Calculated properties

HfVO4 (P-4m2, No. 115) | r²SCAN0 | calculated bandgap: 2.3 eV
marcasite-type RuAs2, +1.5% uniaxial strain along [010] | HSE06+D3(BJ)-ATM | calculated bandgap: 1.1 eV [expt.: unstrained RuAs2 (Pnnm): optical gap = 0.8 eV (powder, 295 K, approximate, diffuse reflectance)]